Simulation summary

Formula & Symmetry & Case & Theory & Result \\
\hline
B3 V1 & C2/m & dilute In impurity & r2SCAN & dilute heat of solution of In 5.39 eV; solution energy of In at the solubility limit 5.39 eV; lattice volume change per dissolved indium atom 13.8 Å^3 \\
hexagonal tantalum diboride & - & dilute In impurity & r2SCAN & dilute heat of solution of In 4.04 eV; solution energy of In at the solubility limit 4.04 eV; lattice volume change per dissolved indium atom 4.7 Å^3 \\
Ag5 Au4 & I4/mmm & dilute In impurity & r2SCAN & dilute heat of solution of In -0.32 eV; solution energy of In at the solubility limit 0.13 eV; lattice volume change per dissolved indium atom 3.8 Å^3; In–vacancy binding energy 0.19 eV \\
B6 Co21 Sn2 & Fm-3m & dilute In impurity & r2SCAN & dilute heat of solution of In 0.29 eV; solution energy of In at the solubility limit 0.29 eV; lattice volume change per dissolved indium atom 0.9 Å^3 \\
Mo1 W7 & R-3m & dilute In impurity & r2SCAN & dilute heat of solution of In 1.72 eV; solution energy of In at the solubility limit 1.79 eV; lattice volume change per dissolved indium atom 3.6 Å^3 \\
Ni1 Pd1 Si2 & Pmc2_1 & dilute In impurity & r2SCAN & dilute heat of solution of In 0.46 eV; solution energy of In at the solubility limit 0.73 eV; lattice volume change per dissolved indium atom 8.0 Å^3 \\
Ge3 Si1 Ti2 & Pmma & dilute In impurity & r2SCAN & dilute heat of solution of In 0.45 eV; solution energy of In at the solubility limit 0.45 eV; lattice volume change per dissolved indium atom 8.9 Å^3 \\